Computed values

Calculations on YMo2SbO9 (C2/c) with r2SCAN yield a mean atomic volume of 15.6 Å3/atom.
Calculations on the (010) surface of Sr2Al6O11 (Pnnm) (ending in O over Al2O2, from the bulk band edges) with r2SCAN yield an EA of 1.71 eV.
With r²SCAN+U, we obtain for a (100)-oriented surface of inverse spinel NiGa₂O₄ (No. 91) (top layer half a plane of O, then half a plane of Ga₂O₂ and NiGa₃O₄) a surface formation energy of 1.73 J/m².
Calculations on a (102̄)-oriented surface of Magnéli phase V₅O₉ (top layer half a plane of O, then 2 O and O) with r2SCAN yield an averaged surface energy E_surf of 1.00 J/m² and an average of the principal surface stresses (mean of both faces, tension positive) of 1.0 N/m.
With r2SCAN, we obtain for the sulfur–carbon complex (S_C–Cᵢ) in C (No. 227) (remark: the host may rearrange around S_C–C_i(-1)) a binding energy of the complex for (S_C–Cᵢ)′ from S_C× + Cᵢ′ (positive = bound) of 5.57 eV.
Calculations on a native oxygen interstitial (Oᵢ) in Sc₆TeO₁₂ (No. 148) with r²SCAN with HSE06 band edges yield an unpaired electron number in the q = +2 state of 0.00, an unpaired electron number in the q = +1 state of 1, an unpaired electron number in the q = 0 state of 0.00 and an unpaired electron number in the q = -2 state of 0.00.
Calculations on aluminum substituting for lithium (Al_Li) in ferroelectric LiNbO₃ (No. 161) with DD-RSH-CAM (remark: further charges may be stable) yield a zero-phonon line (ZPL) for hole capture at q = +1 of 4.96 eV, an E_rel (h⁺ capture at q = +1) of 0.87 eV, an average phonon energy for hole capture in charge state +1 of 94 meV, a Huang–Rhys factor (lower bound) for hole capture in the +1 charge state of 9.2, a classical nonradiative hole-trapping barrier (defect charge +1 before capture) of 4.85 eV and a PL peak position for radiative hole capture by the +1 charge state of 4.10 eV.
With HSE06, we obtain for a (100)-oriented surface of CsTiF₄ (No. 129) (top layer F, then TiF, from the bulk band edges) an E_vac − E_VBM of 5.84 eV.
Calculations on Cr migration by the interstitial mechanism in HfO2 (Pca21) (polar orthorhombic, charge 0, unpaired electrons: 2) with HSE06 (remark: If the spin changes on the way, to 4 unpaired electrons, the barrier in r2SCAN could be as low as 1.75 eV; If the spin changes on the way, to 4 unpaired electrons, the barrier in HSE06 could be as low as 1.60 eV) yield an E_mig along [0 0 1] of 2.27 eV.
Calculations on a (001)-oriented surface of Ca₃AlN₃ (No. 14) (top layer Ca, then N) with r2SCAN yield a lowest empty surface level below the bottom of the conduction band of 1.80 eV and an isotropic surface stress f (tensile positive) of 2.0 N/m.
Calculations on Mg5Ta3N8 (R-3m) with r2SCAN yield a calculated energy gap of 0.00 eV.
With r²SCAN with HSE06 band edges, we obtain for an oxygen-site vacancy (V_O) in Ba₂TiSnO₆ (No. 225) (in the growth limit that most favours this defect) (remark: further charges may be stable) a formation energy E_f of the defect with charge +2 for a Fermi level at the top of the valence band of -3.86 eV, a formation energy E_f of the defect with charge +1 for a Fermi level at the top of the valence band of -1.17 eV and a formation energy E_f of the defect with charge 0 for a Fermi level at the top of the valence band of 1.38 eV.
Calculations on a vacancy of Se next to interstitial H in zinc-blende ZnSe (F-43m) with HSE06 yield a spin magnetic moment in the +1 charge state of 0 μ_B and a spin magnetic moment in the -1 charge state of 0 μ_B.
With r2SCAN, we obtain for Ge on Si's site next to Ge on Si's site in β-Si3N4 (P63/m) an energy of the lowest-lying structure found with net charge 0 and pair distance 3.89 Å, referenced to the closest pair of -0.06 eV.
With r2SCAN, we obtain for a (011)-oriented surface of AgNb₃O₈ (No. 72) (top layer O, then O) an isotropic surface stress f (tensile positive) of 3.1 N/m.
Calculations on an oxygen-site vacancy (V_O) in BaGe₄O₉ (No. 150) (6g site at (0.25, 0.51, 0.33)) with r²SCAN with HSE06 band edges (remark: further charges may be stable; The perfect crystal gains by a distortion that a defect or a carrier set off in another calculation, so it is probably unstable at 0 K, and these numbers are for the undistorted form) yield a zero-phonon line for electron capture in charge state +1 of 2.73 eV, a relaxation energy for electron capture in charge state +1 of 1.60 eV, an average phonon energy for electron capture in charge state +1 of 49 meV, a lower bound on the Huang–Rhys factor S for electron capture in charge state +1 of 32.5, a classical NMP barrier (e⁻ capture, initial charge state +1) of 0.20 eV and an emission peak energy for radiative electron capture in charge state +1 of 1.14 eV.
With HSE06, we obtain for a nitrogen interstitial (Nᵢ) in hexagonal La₂O₃ (remark: further charges may be stable) a (0/-) acceptor level above the valence band of 2.51 eV, a (0/-) acceptor level below the conduction band of 2.77 eV, a (-/3-) transition level above the valence band of 3.65 eV and a (-/3-) transition level below the conduction band of 1.63 eV.
Calculations on a hydrogen interstitial (Hᵢ) in La₃Cu₃Bi₄ (No. 220) (in the growth limit that most favours this defect) with r²SCAN+rVV10 with HSE06 band edges (remark: further charges may be stable) yield a formation energy E_f of the defect with charge +1 for a Fermi level at the top of the valence band of 1.02 eV, a formation energy E_f of the defect with charge 0 for a Fermi level at the top of the valence band of 1.52 eV and a formation energy E_f of the defect with charge -1 for a Fermi level at the top of the valence band of 2.00 eV.
With r2SCAN, we obtain for a (001)-oriented surface of La₂Rh₂Ga (No. 64) (top layer half a plane of La, then 2 Rh) a workfunction of 2.70 eV.
With r²SCAN with HSE06 band edges, we obtain for a strontium-on-zinc antisite defect (Sr_Zn) in SrZn₂(AsO₄)₂ (No. 14) (4e site (0.43, 0.07, 0.72)) an emission linewidth at room temperature for electron capture by the +1 charge state of 0.73 eV.
With r2SCAN, we obtain for Ga as a dilute alloying solute in orthorhombic Cu₃Ge (remark: it replaces Ge; with a chemical potential of 0.0 eV for the replaced atom) an impurity solution energy relative to its pure element of -0.49 eV.
Calculations on interstitial O in monoclinic ZrO2 (P21/c) with HSE06 yield a (2+/0) transition level above the valence band of 0.97 eV, a (2+/0) transition level below the conduction band of 4.24 eV, a (0/2-) transition level above the valence band of 2.48 eV and a (0/2-) transition level below the conduction band of 2.73 eV.
Calculations on chlorine substituting for oxygen (Cl_O) in CuAsO₄ (No. 12) (4i site at (0.15, 0, 0.59), in equilibrium with the host's decomposition products) with r²SCAN+rVV10 with HSE06 band edges (remark: further charges may be stable) yield a defect formation energy with EF halfway between the VBM and CBM of 2.07 eV.
Calculations on the nitrogen–titanium complex (N_O–Ti_In) in bixbyite In₂O₃ (No. 206) with HSE06 yield a binding energy of the complex for Fermi level in the middle of the gap (positive = bound) of 0.48 eV, a binding energy of the complex for Fermi level at the conduction band minimum (positive = bound) of 0.53 eV and a binding energy of the complex for neutral defects (positive = bound) of 1.21 eV.